r²SCAN predicts that Ba3PbV2O8 [Amm2, No. 38] (remark: doubtful: the cells may differ in a second way, such as a distortion that only some of them made, so their differences needn't come from the stated change) has an E_mix (ref. Ba2VO4 and Pb2VO4, both I4/mmm) of -11.18 meV/atom.